DFT results

1. CHCHC adsorbed on Ru/Si-terminated CsCl-type RuSi(110): rev-vdW-DF2 (remark: this method missed its lab check) formation energy w.r.t. CH4(g) + H2(g) 3.82 eV
2. CF3C(O)O adsorbate on Rh(111): r2SCAN+rVV10//rev-vdW-DF2 (remark: the same calculation in rev-vdW-DF2 missed its lab check; the slab's lower magnetic state isn't used) E_f (vs. H2O(g), CH4(g), HF(g), H2(g)) 3.84 eV
3. oxygen interstitial (O_i) in amorphous In-Ga oxide with In:Ga = 1:5, at a site where it rests at charge 0 as a peroxide ion, with O bonded to Ga at 1.94 Å, Ga at 1.95 Å, and O bonded to Ga at 1.94 Å, Fermi level at the conduction band minimum, against ½O2: DD-PBE0 (remark: a learned potential made the glass; not checked against measurements, and a related check on crystals missed; a single hole may be bound too weakly; one site in one model) formation energy at charge -1 -0.08 eV
4. interstitial H near the interface of amorphous HfO2 on amorphous InGa3Zn2O8, 3.3 Å into the amorphous InGa3Zn2O8 from interface 2, bonded to 1 O at charge +1, bonded to 1 O at charge -1, Fermi level at the VBM of amorphous InGa3Zn2O8, against H2 molecules: HSE06 hybrid DFT (remark: one site in one model; includes a wider rearrangement of the stack; the H stays a proton, with its electrons on the stack's own atoms; a charge may be bound only by the small cell; not checked against measurements) formation energy of the defect with charge q = 0 0.89 eV
5. CH2C(CH2)NH adspecies on the Si termination of NiSi2(111): optB88-vdW//rev-vdW-DF2 (remark: the same calculation in rev-vdW-DF2 missed its lab check) ΔE_form with CH4, NH3 and H2 gases as the energy reference 2.05 eV
6. SiHN(C(CH3)(NCH3))(CH3)/Ru(0001): rev-vdW-DF2 (remark: this method missed its lab check) E_f (vs. CH4(g), NH3(g), SiH4(g), H2(g)) 1.01 eV
7. SiClF2 adsorbed on the Si-terminated (10-11) surface of hexagonal MoSi2: r2SCAN+rVV10//rev-vdW-DF2 (remark: the same calculation in rev-vdW-DF2 missed its lab check; some starts fell apart, so it may be short-lived) E_f (vs. HF(g), SiH4(g), HCl(g), H2(g)) -4.24 eV
8. interstitial fluorine in low-density amorphous InGaZnO4 (5.53 g/cm³), site of a twofold-coordinated fluoride anion at charge -1, F–Ga and F–In distances of 2.04 and 2.31 Å respectively, Fermi energy at the conduction band edge, with respect to ½F2: r2SCAN meta-GGA (remark: a learned potential made the glass; not checked against measurements; one site in one model) formation energy at charge -1 -3.06 eV
9. CH3CHC(ads) on TiSi2(021) (C49 structure, Si termination, a < c < b): r2SCAN+rVV10//rev-vdW-DF2 (remark: the same calculation in rev-vdW-DF2 missed its lab check) formation energy w.r.t. CH4(g) + H2(g) 2.92 eV
10. Ir(EtCp) adsorbed on Ir(111): optB88-vdW//rev-vdW-DF2 (remark: the same calculation in rev-vdW-DF2 missed its lab check) E_form (ref. Ir(s), CH4(g), H2(g)) 5.73 eV
11. MoO(HCl)NCl2 on β-Mo2N(001) with both Mo and N atoms in the terminating layer: RPBE//rev-vdW-DF2 (remark: the same calculation in rev-vdW-DF2 missed its lab check; some starts fell apart, so it may be short-lived) formation energy referenced to solid Mo and gas-phase HCl, NH3, H2O and H2 -2.91 eV
12. CH3CHCH adsorbed on Al3Sc(111) exposing both Al and Sc atoms: rev-vdW-DF2 (remark: this method missed its lab check) formation energy w.r.t. CH4(g) + H2(g) 2.48 eV
13. Al(CH3)3Cl adsorbed on NiAl(110) exposing both Al and Ni atoms: RPBE//rev-vdW-DF2 (remark: the same calculation in rev-vdW-DF2 missed its lab check) reaction energy to form it from solid aluminum and gaseous CH4, HCl and H2 1.47 eV
14. CCHCHCHC adsorbed on Si-terminated ZrSi2(021) (axes c < a < b): optB88-vdW//rev-vdW-DF2 (remark: the same calculation in rev-vdW-DF2 missed its lab check) formation energy w.r.t. CH4(g) + H2(g) 6.05 eV
15. one added water molecule (whole or as two hydroxyls) in amorphous In-Ga-Zn oxide (In:Ga:Zn = 2:1:3), at a site beside a void where it rests at charge 0 as two hydroxyls, with O bonded to Zn at 1.97 Å, Zn at 2.08 Å, In at 2.26 Å, and O bonded to Ga at 1.84 Å, Zn at 2.04 Å, Fermi level at the conduction band minimum, against water vapour: HSE06 hybrid DFT (remark: a learned potential made the glass; not checked against measurements, and a related check on crystals missed; without dispersion; one site in one model) formation energy at charge 0 -0.76 eV
16. CH3C(O)NCH adsorbed on Cu(111): r2SCAN+rVV10//rev-vdW-DF2 (remark: the same calculation in rev-vdW-DF2 missed its lab check) E_f (vs. CH4(g), NH3(g), H2O(g), H2(g)) 4.80 eV
17. one Si atom replacing C in the vicinity of the SiO2/4H-SiC(11-20) interface, 3.7 Å into the 4H-SiC from interface 2, at a site bonded to 4 Si, Fermi level at the VBM of 4H-SiC, against Si and graphite: r2SCAN meta-GGA (remark: one site in one model; includes a wider rearrangement of the stack; not converged with the cell's size; its depth differs with its charge; not checked against measurements) formation energy of the defect with charge q = +4 0.65 eV, formation energy of the defect with charge q = +3 1.10 eV, formation energy of the defect with charge q = +2 1.71 eV
18. Ni(CH3N(CH3)CH2CHN(CH3)CH3) adsorbed on Ni/Si-terminated NiSi(010) (axes b < a < c): rev-vdW-DF2 (remark: this method missed its lab check) reaction energy to form it from solid nickel and gaseous CH4, NH3 and H2 3.88 eV
19. F on O's site in amorphous In-Ga-Zn oxide (In:Ga:Zn = 2:1:1), at an O site originally bonded to Zn at 1.91 Å, Zn at 1.95 Å, In at 2.13 Å, In at 2.14 Å, Fermi level at the conduction band minimum, against ½F2 and ½O2: HSE06 hybrid DFT (remark: a learned potential made the glass; not checked against measurements; one site in one model; may include the glass's own relaxation; includes a lasting rearrangement of the glass) formation energy at charge -1 0.65 eV
20. Cl interstitial in 2:3:1 (In:Ga:Zn) amorphous In-Ga-Zn oxide, at a site where it relaxes in charge state -1 to a chloride ion with Cl–In bond lengths of 2.48, 2.70 and 2.76 Å, Fermi level at the CBM, relative to ½Cl2: DD-PBE0 (remark: a learned potential made the glass; not checked against measurements; one site in one model) formation energy at charge -1 -1.12 eV
21. HfO2/Si(001) interface with a nearby oxygen vacancy, 1.0 Å into the amorphous HfO2 from interface 2, the lower (001) face of Si against HfO2, at a site bonded to 1 Hf + 1 Si, Fermi level at the VBM of Si, against O2 molecules: HSE06 hybrid DFT (remark: one site in one model; not checked against measurements) formation energy of the defect with charge q = +1 5.05 eV, formation energy of the defect with charge q = 0 5.09 eV
22. interstitial H near the interface of GeO2 on Ge(001), 4.2 Å into the Ge from interface 1, bonded to 2 Ge at charge +1, bonded to 1 Ge at charge -1, Fermi level at the VBM of Ge, against H2 molecules: HISS (remark: one site in one model; its rebonding leaves an atom further out short of a bond; not checked against measurements) formation energy of the defect with charge q = -1 2.17 eV
23. interstitial O near the interface of SiO2 on Si3N4, 1.9 Å into the amorphous SiO2 from interface 1, bonded to 2 Si at charge +2, bonded to 2 Si at charge -2, Fermi level at the VBM of amorphous Si3N4, against O2 molecules: HSE06 hybrid DFT (remark: one site in one model; includes a wider rearrangement of the stack; not checked against measurements) formation energy of the defect with charge q = -2 3.78 eV
24. Ni(CH3N(CH2)CH2CH(CH3)O)(dmap) adsorbed on Ni-terminated δ-Ni2Si(100) (axes b < a < c), dmap: 1-dimethylamino-2-propoxide: RPBE//rev-vdW-DF2 (remark: the same calculation in rev-vdW-DF2 missed its lab check) formation energy referenced to solid Ni and gas-phase CH4, NH3, H2O and H2 12.43 eV
25. V_O containing one H in amorphous In_3Sn_1Zn_2O_x, averaged across sites, E_F at the CBM, relative to half the O2 and half the H2 energies: r2SCAN meta-GGA (remark: a learned potential made the glass; not checked against measurements; some of its traps are shallow in r2SCAN, and may ionise in a larger cell) formation energy at charge -1 4.98 eV
26. CH3NH adsorbed on Co/Si-terminated CoSi(100): r2SCAN+rVV10//rev-vdW-DF2 (remark: the same calculation in rev-vdW-DF2 missed its lab check; the slab's lower magnetic state isn't used) ΔE_form with CH4, NH3 and H2 gases as the energy reference -0.11 eV
27. N_O defect in a-In-Ga-Zn-O with a cation ratio of In:Ga:Zn = 1:3:2, on the site of the oxygen atom that had bonds of 1.84, 1.89 and 2.16 Å to Ga, Zn and In, E_F at the bottom of the conduction band, with respect to ½N2 and ½O2: HISS (remark: a learned potential made the glass; not checked against measurements, and a related check on crystals missed; a single hole may be bound too weakly; one site in one model; may include the glass's own relaxation) formation energy at charge 0 4.52 eV
28. CH2CHCHC adsorbed on TiN(100) exposing both N and Ti atoms: rev-vdW-DF2 (remark: this method missed its lab check) formation energy w.r.t. CH4(g) + H2(g) 5.38 eV
29. self-trapped holes (a peroxide at charge +2) in amorphous In-Ga-Zn oxide (In:Ga:Zn = 5:1:6), on atoms within a few Å of an O site at the top of the valence band, originally bonded to Zn at 1.96 Å, Zn at 1.98 Å, Zn at 2.00 Å, In at 2.15 Å, Fermi level at the conduction band minimum, against the perfect film: HSE06 (relaxed in HSE06) (remark: a learned potential made the glass; not checked against measurements, and a related check on crystals missed; one site in one model; includes a lasting rearrangement of the glass; a lower form of another sort isn't counted) formation energy at charge +1 2.03 eV
30. CH3CH2C adsorbed on Si-terminated IrSi(011) (axes b < a < c): RPBE//rev-vdW-DF2 (remark: the same calculation in rev-vdW-DF2 missed its lab check) formation energy w.r.t. CH4(g) + H2(g) 3.49 eV
31. oxygen interstitial (O_i) in amorphous In-Ga oxide with In:Ga = 2:1, peroxo site, q = 0 geometry: d(O–Ga) = 1.90 Å, d(O–In) = 2.28 Å, d(O′–Ga) = 1.89 Å, d(O′–In) = 2.48 Å, E_F = E_C, vs. ½O2: HSE06 hybrid DFT (remark: a learned potential made the glass; not checked against measurements, and a related check on crystals missed; one site in one model) formation energy at charge 0 0.82 eV, formation energy at charge -2 -0.49 eV
32. F on O's site in amorphous In-Ga-Zn oxide (In:Ga:Zn = 1:4:1), mean over sites, Fermi level at the conduction band minimum, against ½F2 and ½O2: DD-PBE0 (remark: a learned potential made the glass; not checked against measurements; some of its traps are shallow in r2SCAN, and may ionise in a larger cell) formation energy at charge -1 0.07 eV